{"compound": "bare alpha-Al₂O₃ (0001)", "system": "surface Al atom (bonded to 6 O, and to Si of the adsorbate; 1.2 Å below the adsorbate-free surface's top heavy atom) beside reacted SiBr4 (split into Br3Si (on Al and O) and Br (on Al)), adsorption density 0.73 nm⁻²", "method": "r2SCAN ΔSCF on r2SCAN+rVV10 geometries", "remark": "its lab check passed, but had no case like this; other products may be lower", "Al 2p3/2 chemical shift referenced to the substrate's own Al 2p3/2 line [eV]": 0.49, "initial-state contribution to the Al 2p3/2 core-level shift relative to the substrate peak [eV]": 0.52, "final-state component of the Al 2p3/2 CLS (referenced to the substrate line) [eV]": -0.03}
{"compound": "pristine NiAl (110) facet", "system": "surface Al atom (bonded to 6 Ni and 4 Al, and to C of the adsorbate; level with the adsorbate-free surface's top heavy atom) beside reacted GaMe3 (split into C2H6Ga (on Ni) and CH3 (on Al and Ni)), adsorption density 1.08 nm⁻²", "method": "PBEsol ΔSCF on r2SCAN+rVV10 geometries", "remark": "its lab check passed, but had no case like this; other products may be lower", "Al 2p3/2 chemical shift referenced to the substrate's own Al 2p3/2 line [eV]": 0.25}